crystal	symmetry	theory	result
famatinite Cu3SbS4	I-42m, No. 121	HSEsol	total magnetic moment per atom 0.00 Bohr magnetons per atom
AlCsSiS4	I-4, No. 82	r²SCAN	volume per atom 28.9 Å^3/atom
AuCs2P7	P1, No. 1	r2SCAN+rVV10	volume per atom 32.4 Å^3/atom
CaNiSb	Pnma	r²SCAN	formation enthalpy -0.73 eV atom⁻¹